Calculated properties

[LAK] Ni3Sn-type La3Al (P63/mmc), r2SCAN structure: average carrier speed at the Fermi level = 3.86 ×10⁵ m/s